{"formula": "AlHMe2 adsorbed on β-Si3N4(0001) with 6.0 NH2 and 6.0 NH per nm²", "case": "non-dissociative adsorption, θ = 0.67 nm⁻²", "xc": "r²SCAN+rVV10", "length of the shortest adsorbate-to-surface Al-N bond [Å]": 2.00, "largest Δr(Al–H) upon adsorption [Å]": 0.034, "largest Δr(Al–C) upon adsorption [Å]": 0.033}
{"formula": "AlMe3 adsorbed on θ-TaN(0001), with a full layer of NH in the places of the next N", "case": "coverage 1.12 per nm², intact", "xc": "r²SCAN+rVV10", "remark": "an idealized termination", "length of the shortest adsorbate-to-surface Al-N bond [Å]": 2.05, "largest Δr(Al–C) upon adsorption [Å]": 0.052}
{"formula": "AlCl3 on clean TiN(100)", "case": "non-dissociative adsorption, θ = 0.86 nm⁻²", "xc": "rev-vdW-DF2", "length of the shortest adsorbate-to-surface Al-N bond [Å]": 1.87}